Computed values

PBE+D3(BJ) gives a 2D sheet of SSeTi (space group P3m1) (4-layer slab) a density of states within about 0.2 eV of the Fermi energy of 0.240 states/eV per atom.

PBE predicts that the (11-20) surface of 211 MAX phase AlCZr2 (4.9 Å thick film) has a density of states within about 0.2 eV of the Fermi energy of 0.823 states/eV per atom.

PBE predicts that the (10-10) surface of Al2Co (space group P-3m1) (7.1 Å thick film) has a density of states within about 0.2 eV of the Fermi energy of 0.763 states/eV per atom, a spin polarisation of the electronic states near the Fermi level of -41.24 % and a largest on-site spin moment of 1.549 Bohr magnetons.

PW91 predicts that the (001) surface of Rh3Te4 (space group C2/m) (5.9 Å film) has a density of states within about 0.2 eV of the Fermi energy of 0.878 states/eV per atom.

PBE gives the (10-10) surface of CoAg (space group R-3m) (6.3 Å film) a density of states within about 0.2 eV of the Fermi energy of 1.169 states/eV per atom, a spin polarisation of the electronic states near the Fermi level of -71.41 % and a largest on-site spin moment of 1.858 Bohr magnetons.

PBE predicts that the (110) surface of Co2FeZn (space group P4/mmm) (8.1 Å thick film) has a density of states within about 0.2 eV of the Fermi energy of 1.003 states/eV per atom, a spin polarisation of the electronic states near the Fermi level of -64.41 % and a largest on-site spin moment of 2.784 Bohr magnetons.

PBEsol gives a (111) film of Ni (about 12 Å thick, with Pd for the outermost Ni) a density of states within about 0.2 eV of the Fermi energy of 1.516 states/eV per atom, a spin polarisation of the electronic states near the Fermi level of -74.12 % and a largest on-site spin moment of 0.786 Bohr magnetons.

r2SCAN predicts that NiPd (space group R-3m) has a density of states within about 0.2 eV of the Fermi energy of 1.140 states/eV per atom, an average vF of 3.252 10⁵ m/s, a spin polarisation of the electronic states near the Fermi level of -70.41 % and a largest on-site spin moment of 0.965 Bohr magnetons.

PBEsol gives a sheet of HfTe3 (space group P21/m) (3 layers) a density of states within about 0.2 eV of the Fermi energy of 0.331 states/eV per atom.

PBE gives a film, in (111) orientation, of Ir3Sc (t ≈ 9 Å, outermost Sc atoms replaced with Li) a density of states within about 0.2 eV of the Fermi energy of 0.987 states/eV per atom.

PBE gives wilkmanite (Ni3Se4) (space group C2/m) a density of states within about 0.2 eV of the Fermi energy of 0.543 states/eV per atom.

PBEsol predicts that the (11-20) surface of TaC (space group P63/mmc) (3.7 Å film) has a density of states within about 0.2 eV of the Fermi energy of 0.602 states/eV per atom.

PW91 predicts that AgAlRhRu (space group F-43m) has a density of states within about 0.2 eV of the Fermi energy of 1.223 states/eV per atom and an average vF of 2.819 10⁵ m/s.

r²SCAN+rVV10 predicts that a 2D sheet of IPW (space group P63mc) (1-layer-thick film) has a density of states within about 0.2 eV of the Fermi energy of 0.511 states/eV per atom.

RPBE gives the (100) surface of B2CNi2Y (space group I4/mmm) (5.3 Å thick film) a density of states within about 0.2 eV of the Fermi energy of 0.515 states/eV per atom.

PBEsol predicts that the (10-10) surface of AuCuSn2 (space group P-3m1) (7.3 Å thick film) (remark: doubtful) has a density of states within about 0.2 eV of the Fermi energy of 0.545 states/eV per atom.

PBEsol gives the (100) surface of YNi2Si2 (space group I4/mmm) (7.9 Å film) a density of states within about 0.2 eV of the Fermi energy of 0.648 states/eV per atom.

LDA predicts that the (10-10) surface of breithauptite (NiSb) (3.4 Å thick film) has a density of states within about 0.2 eV of the Fermi energy of 1.113 states/eV per atom.

PBEsol gives the (101) surface of HfO4W (space group P4/mmm) (11.4 Å thick film) a density of states within about 0.2 eV of the Fermi energy of 0.586 states/eV per atom.

PBE+D3(BJ) gives a 2D sheet of SeTeTi (space group P3m1) (5-layer slab) a density of states within about 0.2 eV of the Fermi energy of 0.422 states/eV per atom.

LDA gives the (11-20) surface of ScBC (space group P63/mmc) (7.3 Å film) a density of states within about 0.2 eV of the Fermi energy of 0.451 states/eV per atom.

PBEsol gives a sheet of TiSnS2Se2 (space group P2/m) (2 layers) a density of states within about 0.2 eV of the Fermi energy of 0.249 states/eV per atom.

PBE gives a film, in (001) orientation, of AsIn (with a thickness of about 14 Å) a density of states within about 0.2 eV of the Fermi energy of 0.643 states/eV per atom.

LDA predicts that a 2D sheet of ClOV (space group Pmmn) (2-layer slab) has a density of states within about 0.2 eV of the Fermi energy of 0.844 states/eV per atom, a spin polarisation of the electronic states near the Fermi level of 100 % and a largest on-site spin moment of 2.105 Bohr magnetons.

PBEsol predicts that the (10-10) surface of Ta2NbN3 (space group P-62m) (9.0 Å film) has a density of states within about 0.2 eV of the Fermi energy of 0.506 states/eV per atom.

r2SCAN gives a 2D sheet of AsClTa (space group R3m) (3-layer slab) a density of states within about 0.2 eV of the Fermi energy of 0.459 states/eV per atom.

LDA gives a 2D sheet of Nb2PdS6 (space group C2/m) (1-layer-thick film) a density of states within about 0.2 eV of the Fermi energy of 0.166 states/eV per atom.

revPBE gives the (110) surface of GeSiW (space group I4mm) (7.0 Å thick film) a density of states within about 0.2 eV of the Fermi energy of 0.641 states/eV per atom.

r²SCAN+D3(BJ) predicts that a 2D sheet of 3R-NbS2 (4-layer slab) has a density of states within about 0.2 eV of the Fermi energy of 0.916 states/eV per atom.

PBEsol predicts that the (0001) surface of Mo2Nb2W (space group R-3m) (9.2 Å thick film) has a density of states within about 0.2 eV of the Fermi energy of 0.894 states/eV per atom.

LDA gives the (100) surface of Cu3Sn (space group Pmmn) (8.7 Å film) a density of states within about 0.2 eV of the Fermi energy of 0.309 states/eV per atom.

optB88-vdW gives a 2D sheet of BrPPbZr (space group Pmn21) (2-layer slab) a density of states within about 0.2 eV of the Fermi energy of 0.427 states/eV per atom.